Computed values

compound, symmetry, case, method, substitution energy [eV]
Ruddlesden-Popper Ba2SnO4, I4/mmm, "Br substituting for O (next to 1 Sn), 1 in 20", MACE-MPA-0 (machine-learned potential), 2.24